With vdW-DF2, we obtain for ordered FeGa4Al0.5In0.5 (space group I4/m) (remark: doubtful: the cell and its end members may not have kept one structure) an enthalpy of mixing ΔH_mix from the I4/mcm end members FeGa4Al and FeGa4In of 1.484 meV atom⁻¹.